Calculated properties

We ran PBEsol (partly with r2SCAN force constants) + T-matrix and Boltzmann transport on a substitutional nitrogen impurity at the antimony site in cubic GaSb (1 × 10²⁰ neutral defects per cubic centimeter) (remark: the same calculation in r2SCAN missed its lab check; the host's gap nearly or wholly closes in this functional; sensitive to a small gap between the defect's levels) and found that its mean phonon-defect scattering rate from the force-constant change alone (0.5 THz) is 0.014 ns⁻¹, its mean phonon-defect scattering rate from the force-constant change alone (1 THz) is 1.0 ns⁻¹, its mean phonon-defect scattering rate from the force-constant change alone (1.5 THz) is 36 ns⁻¹, its mean phonon-defect scattering rate from the force-constant change alone (2 THz) is 89 ns⁻¹ and its mean phonon-defect scattering rate from the force-constant change alone (3 THz) is 7.8 ns⁻¹. We ran r2SCAN+rVV10 on a Ga dangling bond (backed by three N) near the interface of SiO2 on the polar faces of Al0.25Ga0.75N (0.6 Å into the Al0.25Ga0.75N from interface 1, the metal face, (0001), of Al0.25Ga0.75N against SiO2, total charge 0, reaction: among the atoms of Ga• + H2S, a step that breaks Ga-O and S-H and forms Al-S, Ga-O and O-H) (remark: one path at one site in one model; a more direct path may be much lower; not checked against measurements) and found that its energy of the transition state relative to the neutral dangling bond alone and H2S in the gas is 0.36 eV. When an additional tungsten atom in the amorphous Ru₄₆W₂₈N₂₆ matrix (relaxation started from the biggest holes in the network, averaged over sites) is calculated with PBEsol on r2SCAN geometries (remark: not checked against measurements; a learned potential made the glass), the solution energy (against bulk W) is 0.14 eV. When an O atom (bonded to 3 Ga; 3.55 Å from the defect) at interstitial H (charge -1; as H on metal; nearest metals Ga at 1.6 Å, Ga at 2.3 Å, Ga at 2.6 Å, Ga at 3.0 Å and Ga at 3.2 Å) in Ga-Zn-O in the amorphous phase (Ga:Zn at. ratio 5:1) is calculated with LAK on r2SCAN geometries (remark: such values missed their lab check; a learned potential made the glass; usually not the lowest form at this charge), the quadrupole coupling C_Q of ¹⁷O is 4.59 MHz. We ran LAK on r2SCAN geometries on an O atom (bonded to 3 In; 2.44 Å from the defect) at an O vacancy (charge +2; the missing O was bonded to 2 In and 1 Ga; nearest metals Ga at 1.9 Å, In at 2.5 Å, In at 2.8 Å, In at 3.2 Å and In at 3.6 Å) in In-Ga-O in the amorphous phase (In:Ga at. ratio 2:1) (remark: such values missed their lab check; a learned potential made the glass; includes a lasting rearrangement of the glass) and found that its quadrupole coupling C_Q of ¹⁷O is 2.84 MHz. We ran HSE06+D3(BJ) on a near-interface oxygen interstitial in a-HfO₂/ML-WS₂ (0.1 Å into the monolayer WS2 from interface 1, bonded to 1 S at charge 0, bonded to 1 H + 1 Hf at charge -2, Fermi level at the VBM of monolayer WS2, against O2 molecules) (remark: one site in one model; the defect moves or rebonds away from this site; not checked against measurements) and found that its formation energy (charge -2) is 1.54 eV. We ran HISS on a Si-site vacancy with 4 H atoms added, near the interface of SiO₂ on (001) Si₀.₇₅Ge₀.₂₅ strained to Si (in the Si₀.₇₅Ge₀.₂₅, 3.5 Å away from interface 1) (remark: one site in one model; a nearby site is lower; a lower state of another sort isn't counted; includes a wider rearrangement of the stack; not checked against measurements) and found that its passivation reaction energy (negative if exothermic) exchanging atoms with H2 molecules (Fermi level at mid-gap of Si0.75Ge0.25) is -3.50 eV. When the gas-phase ligand exchange RhH2Cl + AlH3 → RhH3 + AlH2Cl is calculated with ωB97X-D3(BJ), the Rh-H distance (new bond in the first product) is 1.51 Å, the Rh-H Mayer bond order (new bond in the first product) is 0.96, the Hirshfeld charge on the Rh in the first product is 0.23 e, the Al-Cl distance (new bond in the second product) is 2.10 Å, the Al-Cl Mayer bond order (new bond in the second product) is 1.18 and the Hirshfeld charge on the Al in the second product is 0.52 e. When a Cl atom (bonded to Hf of the surface; accepting an H bond from O; Cl-surface Hf 2.60 Å) of reacted Si2Cl6 (split into Cl4Si2 (on O) and 2 × Cl (on Hf)) on hydroxylated m-HfO₂(1̄11) termination (per nm²: 2.3 terminal OH, 2.3 μ-OH, 2.3 H₂O) (adsorption density 0.76 nm⁻²) is calculated with PBEsol ΔSCF on r2SCAN+rVV10 geometries (remark: its lab check passed, but had no case like this; other products may be lower), the core-level Cl 2p3/2 binding energy (from the vacuum level of the adsorbate-free surface, calibrated to one measured line) is 203.23 eV. We ran DD-PBE0 on HSE06 geometries on a silicon-on-carbon antisite defect paired with a substitutional boron impurity at the carbon site in 4H-SiC (P6₃mc, hexagonal) (4H polytype, charge 0, spin 1/2, on the quasi-cubic site of C and the quasi-cubic site of C, about C1 symmetry, nucleus: Si with 2 C at 1.85 Å, 1 B at 1.92 Å and 1 Si at 2.19 Å, 1.92 Å from the atom with the most spin) (remark: the isotropic part lacks core polarization) and found that its isotropic ²⁹Si hyperfine coupling a is -4.05 MHz and its axial ²⁹Si hyperfine coupling b (A∥ = a + 2b) is -21.8 MHz. When the reaction Rh(CH2CHCHCH2)(Cp)* → Rh(CH2CHCCH2)(Cp)* + H* on Rh(111) is calculated with harmonic transition-state theory on rev-vdW-DF2 (remark: this method missed its lab check on barriers; an adsorbate's ring lies on the surface, and has nearly left its metal), the log10 of the forward rate constant in s⁻¹ (200 °C) is 7.0, the log10 of the forward rate constant in s⁻¹ (300 °C) is 7.9 and the log10 of the forward rate constant in s⁻¹ (400 °C) is 8.6. When an In atom (neighbours O at 2.06, 2.10, 2.14, 2.19 and 2.45 Å; nearest metal In at 3.09 Å; 2.26 Å from the defect) at an O vacancy (charge +2; the missing O was bonded to 3 In; nearest metals In at 2.3 Å, In at 2.5 Å, In at 2.8 Å, In at 3.0 Å and In at 3.1 Å) in amorphous In-Ga-Zn-O (In:Ga:Zn = 4:1:1) is calculated with r2SCAN (remark: such values missed their lab check, which had only other elements; a learned potential made the glass), the quadrupole coupling C_Q of ¹¹⁵In is 168 MHz and the field-gradient asymmetry η is 0.71.